| crystal | system | method | remark | reaction energy (each species adsorbed separately) [eV] |
|---|---|---|---|---|
| reaction Ti(CH3CH(CH3)O)2* + H* → Ti(CH3CH(CH3)O)* + CH3CH(CH3)OH* on Si-terminated C54-TiSi2(111) | - | rev-vdW-DF2 | this method puts whole depositions too far uphill | 0.89 |
| conversion of hexafluoroacetylacetonate and H2O2 to hexafluoroacetylacetone (enol) and OOH on rhodium (111) (all species adsorbed) | Hhfac: hexafluoroacetylacetone (enol), hfac: hexafluoroacetylacetonate | optB88-vdW//rev-vdW-DF2 | not checked against measurements; a bond is so stretched that an adsorbate may be little more than its pieces | -0.18 |